{"formula": "amorphous InGaZnO4 with 6.9 OH per nm²", "case": "band of the O-H stretch of weakly hydrogen-bonded OH bonded to Ga and W (one mode per cell) at the reacting site after the step O-WF5* + H2O → O-WF4(OH)* + HF (earlier: WF6 binds at O-H and loses F as HF), 1.2 nm² cell", "xc": "DFT-PBEsol", "remark": "not checked against measurements; one small patch, and a learned potential made the glass; the product may have lower forms; rough, from few k-points", "sum of the two in-plane components of the infrared intensity per cell [km/mol]": 42}
{"formula": "ZnS in the cubic F-43m structure with 3.12% of the Zn atoms replaced by In (8.0×10²⁰ cm⁻³)", "case": "neutral dopants in a periodic supercell, undoped r2SCAN lattice parameters, without SOC", "xc": "LAK on r2SCAN geometries", "remark": "not checked against measurements", "theoretical centroid of the majority-spin In s-derived in-gap level, measured from the valence band maximum [eV]": 2.68, "theoretical onset of the majority-spin In s-derived gap state above the VBM [eV]": 2.53, "theoretical top of the majority-spin In s impurity band in the band gap, measured from the valence band maximum [eV]": 2.72, "filling of the majority-spin In s level in the gap [%]": 100, "In projection of the majority-spin In s-like in-gap band [%]": 43}
{"formula": "cadmium telluride", "case": "Sb(Cd) center", "xc": "G₀W₀@r2SCAN + r2SCAN+rVV10 relaxation energies", "remark": "a charge may not be stable; spin-orbit coupling matters here, and is left out; not converged with the cell's size; not checked against measurements", "(+2/+1) double donor level above the valence band [eV]": 0.09}
{"formula": "amorphous In-Ga-Zn-O (In:Ga:Zn = 3:1:1)", "case": "In atom (neighbours O at 2.08, 2.12, 2.14, 2.15 and 2.22 Å; nearest metal Zn at 3.27 Å; 2.44 Å from the defect) at an O vacancy (charge +2; the missing O was bonded to 3 In; nearest metals In at 2.4 Å, In at 2.5 Å, In at 3.0 Å, Zn at 3.1 Å and In at 3.2 Å)", "xc": "LAK on r2SCAN geometries", "remark": "such values missed their lab check, which had only other elements; a learned potential made the glass", "¹¹⁵In quadrupolar coupling constant C_Q [MHz]": 264, "η_Q": 0.62}
{"formula": "isolated Sb adatom on Pt(111) at an A step (square microfacet)", "xc": "transition-state theory on PBEsol", "remark": "the same calculation in r2SCAN+rVV10 missed its lab check on barriers; the prefactor is assumed, and may be tenfold off", "exchange-mediated step-descent rate per path, 25 °C [s⁻¹]": 190, "exchange-mediated step-descent rate per path, 100 °C [s⁻¹]": 21000, "exchange-mediated step-descent rate per path, 250 °C [s⁻¹]": 4.2e+06, "exchange-mediated step-descent rate per path, 400 °C [s⁻¹]": 8.1e+07}
{"formula": "amorphous-phase ZnSnO3", "case": "reaction Zn-O + NH3 → Zn-NH2 + H-O of one molecule with one Zn-O bond, at one 1.96 Å bond picked for a low product, with the attacked Zn bonded to 4 O, and the leaving O to 3 Zn and 1 Sn at angles of 98°, 109° and 148° to the bond", "xc": "r2SCAN on r2SCAN+rVV10 geometries", "remark": "barely checked against measurements; a learned potential made the glass; other bonds change too; probably about 0.2 eV too low, to judge by coupled cluster on molecules; the search is unsure in glasses with a metal; includes the molecule's move from another atom, where it may react more easily; the attacked bond doesn't fully break", "barrier height from the molecule's lowest-energy configuration adjacent to the bond [eV]": 1.12}
{"formula": "W-O bond breaking by HF(aq) plus H3O⁺(aq) in WO3 modeled as a WO2(OH)-OWO2OH cluster", "case": "1 M pre-complexed etchant, +3 explicit H2O, new metal-ligand bond forms first", "xc": "PBE0-D3(BJ)/SMD//B3LYP-D4", "remark": "this method missed its lab check; rough, as its top isn't a saddle; the metal has fewer neighbors than in many solids, so may react far more easily than its film; the metal may hold too few waters; ωB97M-V's barriers on metals are below measured ones; forms with a further bridge, which can be much lower, were left out", "common logarithm of the transition-state theory (TST) rate per bond per second with 1 molar pre-associated etchant at 25 °C": 5.1}
{"formula": "bare Co(0001)", "case": "P atom (bonded to 3 Co of the surface) of reacted PCl3 (split into P (on Co) and 3 × Cl (on Co)), coverage 1.19 per nm²", "xc": "r2SCAN+rVV10", "remark": "other products may be lower", "minimum P–Co bond distance to the substrate [Å]": 2.17, "maximum P–Co bond distance to the substrate [Å]": 2.25, "z − z(top heavy atom of the adsorbate-free surface) [Å]": 1.7}
{"formula": "TiN(111), with a full layer of NH in the places of the next N", "case": "C atom (in C6H18N3Zr; bonded to 3 H and N; one of 6 alike) of the adsorbed product of the step N-H* + Zr(NMe2)4 → N-Zr(NMe2)3* + HNMe2, coverage 1.08 per nm²", "xc": "r2SCAN on r2SCAN+rVV10 geometries", "remark": "an idealized termination; the product may have lower forms", "Q_Bader of C (ground state) [e]": 0.38, "difference between the highest and lowest initial-state C 1s shifts of like atoms [eV]": 0.39}
{"formula": "β-Si3N4(0001) (NH2: 6.0 nm⁻², NH: 6.0 nm⁻²)", "case": "etch step (*N)2(*NH)Si(OH) + H2O(g) + NH3(g) → (*N)2Si(OH)2···*NH2 + NH3(g) (H2O adding across the Si-N back bond (to *NH), with NH3 as the proton's relay), 1.50 nm² supercell", "xc": "rev-vdW-DF2//r2SCAN+rVV10", "remark": "r2SCAN+rVV10 missed its lab check on barriers; a higher saddle may lie on the way; a lower path may exist; the saddle covers only a later part of the step", "E(TS) − E(adsorbed reactants) [eV]": 2.61, "transition state energy E_TS referenced to the free reactants [eV]": 1.70}
{"formula": "amorphous In-Ga-Zn-O (In:Ga:Zn = 5:1:3)", "case": "O atom (bonded to 1 Ga and 3 Zn; 2.92 Å from the defect) at interstitial H (charge -1; as H on metal; nearest metals Zn at 1.7 Å, Zn at 1.9 Å, In at 2.3 Å, Ga at 2.4 Å and Zn at 3.1 Å)", "xc": "LAK on r2SCAN geometries", "remark": "such values missed their lab check; a learned potential made the glass; usually not the lowest form at this charge; the sign means little, as η is near 1", "electric quadrupole coupling constant C_Q of the O-17 nucleus [MHz]": -1.40}
{"formula": "GaN(0001)–Al2O3 interface structure", "case": "Ga atom (bonded to 1 O at 1.91 Å, 2 N at 1.92 to 1.93 Å and 1 F at 1.95 Å; bonded to the added F; 0.6 Å into the GaN from the interface at the Ga face (0001) of GaN) at an N vacancy with added F (charge 0; 0.4 Å into the GaN from the interface at the Ga face (0001) of GaN) in a stack", "xc": "r2SCAN ΔSCF on HSE06 geometries", "remark": "atoms' shifts narrowly missed their lab check; one small model of the interface; the glass has partly ordered", "defect-induced shift in the Ga 2p binding energy of the same atom [eV]": 0.67}
{"formula": "gaseous Mo(C6H6)", "case": "name: (benzene)molybdenum", "xc": "binary-encounter-Bethe (BEB) theory on G0W0 levels//ωB97X-D3(BJ)", "remark": "not checked against measurements", "electron-impact TICS at 50 eV [Å²]": 24.3, "electron-impact TICS at 70 eV [Å²]": 24.7, "electron-impact TICS at 100 eV [Å²]": 23.4, "electron-impact TICS at 200 eV [Å²]": 18.0, "electron-impact TICS at 500 eV [Å²]": 10.3, "electron-impact TICS at 1000 eV [Å²]": 6.20}
{"formula": "surface reaction Nb(CH3)* ⟶ Nb* + CH3* over Si-terminated NbSi2 (10-12) bearing 9.8 Si per nm² of precoverage", "case": "1.53 nm² surface supercell", "xc": "harmonic transition-state theory on r2SCAN+rVV10//rev-vdW-DF2", "remark": "the same calculation in rev-vdW-DF2 missed its lab check on clean surfaces' barriers; the surface itself rearranges", "200 °C forward rate constant, log10(k/s⁻¹)": 4.8, "300 °C forward rate constant, log10(k/s⁻¹)": 5.9, "400 °C forward rate constant, log10(k/s⁻¹)": 6.7, "base-10 logarithm of the per-site reverse rate constant in s⁻¹ at 300 °C and unit coverages": -0.3}
{"formula": "interstitial Zn atom in hydrogenated amorphous silicon containing 10 at.% hydrogen", "case": "charge state 0, averaged over the lowest-energy site in each cell", "xc": "PBEsol on r2SCAN geometries", "remark": "not checked against measurements; a learned potential made the glass; the glass settled further in some cells", "incorporation energy with respect to bulk Zn [eV]": -0.13, "dissolution energy with respect to a free Zn atom [eV]": -1.71}
{"formula": "HfN", "sg": "Fm-3m", "case": "Os on Hf's site", "xc": "DFT-r2SCAN", "remark": "not checked against measurements", "Os impurity formation energy, referenced to bulk Os and bulk Hf [eV]": 5.43}
{"formula": "BSG oxide with a 4:15 B-to-Si atomic ratio (simulation cell Si30B8O72)", "case": "reaction B-O + H2 → B-H + H-O of one molecule with one B-O bond, at one 1.36 Å bond picked as typical, with the attacked B bonded to 3 O, and the leaving O to 1 B and 1 Si at an angle of 149° to the bond, before the molecule comes", "xc": "r2SCAN+rVV10", "remark": "the glass is a bond-switching model", "partial charge of the attacked boron from Bader analysis [e]": 2.44, "atoms-in-molecules (AIM) net charge of the leaving oxygen [e]": -1.63}
{"formula": "initially bare Ir(100), after adsorbing 10.2 S per nm²", "case": "1.18 nm² cell", "xc": "r2SCAN+rVV10", "Q_Bader (mean, before modification) of surface Ir that ends up bonded to 2 added S [e]": -0.06, "Q_Bader (mean, after modification) of surface Ir bonded to 2 added S [e]": 0.14, "d_bb(Ir–Ir), mean over intact back bonds, before modification, surface Ir bonded to 2 added S [Å]": 2.673, "mean Ir–Ir back-bond length after modification, intact back bonds of surface Ir bonded to 2 added S [Å]": 2.701}
{"formula": "bare Ru(0001) surface", "case": "band of the skeletal bend at CH bonded to two C and Ru (mixed with the bend of CH bonded to two C and Ru; the highest in wavenumber of 4 such; 2 modes per cell) at the reacting site after the step RuCp2 → C10H9Ru* + H* (RuCp2 dissociates at a C-H bond of a ring), 1.0 nm² supercell", "xc": "rev-vdW-DF2", "remark": "not checked against measurements; the product may have lower forms", "I_IR per cell (E ⊥ surface) [km/mol]": 0.0}
{"formula": "Si3N4 capped with SiO2", "case": "added B atom (bonded to 3 N at 1.46 to 1.50 Å; 6.6 Å into the amorphous Si3N4 from the interface) at a Si dangling bond (backed by three N) with B in place of the Si (charge -2; 6.6 Å into the amorphous Si3N4 from the interface) in a stack", "xc": "PBEsol ΔSCF on HSE06 geometries", "remark": "atoms' shifts narrowly missed their lab check; one small model of the interface; its carriers may lie in a trap of the stack's own", "B 1s peak position (binding energy, amorphous Si3N4 VBM at zero, calibrated to one experimental peak) [eV]": 189.80}
{"formula": "V_Si near the interface of HfO2/SiO2 on Si(001)", "case": "in Si, 3.0 Å from interface 1 (upper Si(001) face in contact with SiO2), site coordinated by 4 Si", "xc": "HISS", "remark": "one site in one model; shallow levels aren't counted; a nearby site is lower; a lower state of another sort isn't counted", "most stable defect charge state with the Fermi energy at the top of the silicon valence band [e]": 1, "stable defect charge at the n-type limit of the Si gap (E_F = E_CBM) [e]": -1}
{"formula": "the gas-phase protolysis Ta(NH2)Br4 + NH3 → Ta(NH2)2Br3 + HBr", "xc": "ωB97M-V//ωB97X-D3(BJ)", "remark": "this method missed its lab check on activation energies", "ΔH_TS (298 K, singlet, step 1 of 2, vs. separated reactants) [kJ mol⁻¹]": 22.9}
{"formula": "dangling bond of Ge3≡Ge• type near the Ge(001)/HfO2 interface", "case": "0.7 Å into the Ge from interface 2, the lower (001) face of Ge against HfO2, total charge 0, reaction: Ge• + HF → Ge-F + H", "xc": "LC-ωPBE", "remark": "one path at one site in one model; the released atom ends up bonded, not free; an end point may not be fully relaxed; not checked against measurements", "initial-state energy relative to the isolated neutral dangling bond and gas-phase HF [eV]": -0.62, "energy of the transition state with respect to the neutral dangling bond plus free HF [eV]": -0.43}
{"formula": "initially bare anatase TiO2(001) surface at an adsorbed HCl coverage of 10.9 nm⁻²", "case": "reaction HCl(g) → HCl(surface, split or whole), surface unit cell of 1.28 nm²", "xc": "RPBE//r2SCAN+rVV10", "remark": "not checked against measurements; a rebuilt layer, which a real surface needn't reach; the starting surface has a lower form", "ΔE_r averaged over coverage from 0 to this value [eV]": -0.48, "average ΔE of reaction over the coverage range from 7.0 per nm² to the present coverage [eV]": -0.19}